Computed values

C8H8N2O2 (C2/c), under an applied pressure of 4.5 GPa | rVV10 (remark: doubtful) | hole mass (harmonic mean over directions) 2.357 m_e
Ba2GeSe4 (P21/m), +2% biaxial strain parallel to (100) | r2SCAN | hole mass (harmonic mean over directions) 0.552 m_e | energy relative to the unstrained cell 3.091 meV/atom | mean in-plane stress, positive in tension 0.819 GPa
BaLa2MgS5 (I4/mcm), +2% uniaxial strain along [110], other dimensions held | r2SCAN | hole mass (harmonic mean over directions) 0.767 m_e | energy relative to the unstrained cell 3.034 meV/atom | uniaxial stress, positive in tension 2.005 GPa
Bi2Sb2STe5 (R3m), +1% uniaxial strain along [11-20] | rev-vdW-DF2 (remark: doubtful: the gap is so narrow that the bands may be inverted) | hole mass (harmonic mean over directions) 0.148 m_e
Rb2TeCl4Br2 (I4/mmm), fixed Cs2TeCl4Br2 cell | WC | hole mass (harmonic mean over directions) 1.740 m_e
antimonselite (antimony selenide), under +1.5% shear between [001] and [010] | rev-vdW-DF2 | hole mass (harmonic mean over directions) 0.440 m_e | energy relative to the unstrained cell 0.458 meV/atom | shear stress 0.347 GPa
Mg2Cd2ZnSe5 (Cm) | r2SCAN | hole mass (harmonic mean over directions) 0.415 m_e
C16H10ZnN4S4 (C2), +2% biaxial strain in the (010) plane, other dimensions held | r²SCAN+D3(BJ) | hole mass (harmonic mean over directions) 4.383 m_e | energy relative to the unstrained cell 0.669 meV/atom | mean in-plane stress, positive in tension 0.443 GPa